Calculated properties

According to LAK on r²SCAN geometries, an In atom (bonded to 6 O; 3.15 Å from the defect) at interstitial H (charge -1; as a hydroxyl; nearest metals Ga at 2.4 Å, Ga at 2.4 Å, Zn at 2.5 Å, In at 3.1 Å and In at 3.2 Å) in amorphous InGaZnO4 (cooled at 3 K/ps) (remark: such values missed their lab check, which had only other elements; a learned potential made the glass; metals trap two of the electrons, and in HSE06 such forms are almost never as stable as charge +1; includes a lasting rearrangement of the glass) has a C_Q (e²qQ/h) of ¹¹⁵In of 258 MHz.